First-principles data

scandium phosphate (ScPO4) (space group C222_1) | DFT-HSE06 | calculated smallest direct gap: 6.72 eV
Ni2RhTa (space group Amm2) | DFT-r2SCAN | middle principal plasma frequency normalised by the highest: 0.95 | flat-surface solar absorptance: 40 % | visible light transmittance of a film 10 nm thick: 11 % | localized surface plasmon resonance quality factor −ε1/ε2 at 633 nm: 0.00 | optical reflectance for 633 nm light: 60 % | reflectance contrast between polarisations at 633 nm: 3 points
Hf2N4NaZr (space group R3m) | DFT-r2SCAN | average volume per atom: 12 Å³/atom
Mg3O8Ta2 (space group I4_1/a) | DFT-r2SCAN (remark: without LO-TO splitting) | highest Γ-point phonon frequency: 891 cm-1
Co2FeO4 (space group Imma) | r²SCAN+U | mean free path at which the normalized cumulative κph reaches 0.5 at room temperature in r²SCAN+U BTE calculations: 189.6 nm | four-phonon contribution to the total scattering rate of heat-carrying phonons at room temperature (BTE, r2SCAN+U): 3.4 % | enhancement of lattice thermal conductivity by isotopic purification at room temperature (r2SCAN+U): 0.19 %
ordered BeSiAs1.5P0.5 (space group C2) | TASK | TASK-calculated energy separation between the lowest direct gap and the fundamental gap: 0.10 eV
NiIrB (space group Fdd2) | DFT-r2SCAN | calculated bandgap energy: 0.0 eV
Ca2Pd3Al (space group R-3m), (20-25) surface | DFT-r2SCAN | work function Φ: 3.2 eV
F6Rb3Y (space group P2_1/c) | r²SCAN0 | static dielectric constant κ: 8
L12 YPd3 (space group Pm-3m) | r²SCAN, with independent particles | k_film(193 nm): 1.93 | film n at 193 nm: 1.14
AgIn2PSe2 (space group I-4m2) | r²SCAN+rVV10 | bulk modulus B: 59 GPa
Bi3Te6Y (space group R3m) | Boltzmann equation in r²SCAN+rVV10 | proportion of κL due to wave-like phonon tunnelling at room temperature (Boltzmann equation, r2SCAN): 7.64 % | r2SCAN BTE mode-averaged phonon linewidth normalized by frequency at room temperature: 1.96 % | orientation-averaged phonon thermal conductivity at room temperature from r²SCAN Boltzmann transport calculations: 1.44 W m-1 K-1